DFT results

Si, Ge(Si)–H(i) center, charge state -1, C_3v symmetry by HSE06 at r²SCAN's lattice → H–Si bond length at the defect (64-site supercell, single k-point) 1.638 Å